Task: estimate the rev-vdW-DF2 result for the elementary step CH3C(CH2)O* + O* → CH2C(CH2)O* + OH* on Ru(10-15) (remark: the barrier may be too low, as DFT didn't follow the whole path).
Answer: breaking C-H bond distance at the TS 1.54 Å, transition-state H–O distance for the bond being formed 1.15 Å, imaginary frequency of the transition state (magnitude, rigid slab) 1014 cm⁻¹, Q_ads^TS (Bader, net) -1.20 e and ZPE correction to Ea,fwd -0.16 eV

Q: What does rev-vdW-DF2 give for cyclo[CH(O)CHCH2CH2CHCH]_ad + O_ad → cyclo[CH(O)CHCH2CHCHCH]_ad + OH_ad on the (211) surface of Ir?
A: The breaking C-H bond distance at the TS is 1.35 Å, the transition-state H–O distance for the bond being formed is 1.35 Å, the imaginary frequency of the transition state (magnitude, rigid slab) is 1262 cm⁻¹, the Q_ads^TS (Bader, net) is -1.12 e and the ZPE correction to Ea,fwd is -0.16 eV.

Q: What does rev-vdW-DF2 give for the reaction CH3CCCCH2* + O* → CH3CCCCH* + OH* on Mo(110)?
A: The breaking C-H bond distance at the TS is 1.52 Å, the transition-state H–O distance for the bond being formed is 1.26 Å, the imaginary frequency of the transition state (magnitude, rigid slab) is 1518 cm⁻¹, the Q_ads^TS (Bader, net) is -2.75 e and the ZPE correction to Ea,fwd is -0.17 eV.